## ordered Sn0.5Ge0.5(11-20) surface in R-3m, no. 166, 6.6 Å thick hydrogen-passivated film
r²SCAN results
conduction band minimum below the vacuum level: 3.89 eV

## Pt3Cd in Pm-3m, no. 221, Va_Pt^0, periodic cell with 32 atoms
r²SCAN results
mean outward NN displacement Δr around the defect: -0.044 Å
maximum atomic displacement in the host lattice: 0.158 Å

## BN in P-6m2, neutral N interstitial, 36-atom cell
LDA results
total spin moment per cell: 0.998 Bohr magnetons
maximum local spin moment: 0.195 Bohr magnetons

## InGaNAs in Pmc2_1, no. 26
PET-OMat-S (machine-learned potential) results
G_H: 30.91 GPa
VRH Young's modulus: 81.91 GPa
highest phonon frequency at q = 0 for the cell used in the calculation: 464.5 1/cm
In2NAs–Ga2NAs mixing energy (Pmc21 endmembers as reference): 65.8 meV atom⁻¹
Voigt-Reuss-Hill Poisson ratio ν_VRH: 0.325
H_V (empirical estimate): 4.667 GPa

## ordered Cd0.5Hg0.5I2 in P-4m2, no. 115, S_I (next to 2 Cd), 1 in every 16 substituted
PBE+D4 results
remark: doubtful: the moment doesn't fit the electron count, so bands are partly filled on this k-mesh
total spin moment per cell: 0.730 Bohr magnetons
maximum local spin moment: 0.312 Bohr magnetons

## NaCl-type gadolinium monosulfide, S_i^0, periodic cell with 32 atoms
PBEsol results
remark: not the ground state
maximum atomic displacement in the host lattice: 0.310 Å

## SnPtS4 in C2/m, sheet, 2 layers
HSE06@PBE results
conduction band minimum below the vacuum level: 4.59 eV

## Ge2Si in P-1, no. 2, B_Ge (site 3 of 4), 1 in every 16 substituted
PBE results
remark: doubtful
substitution energy: 0.95 eV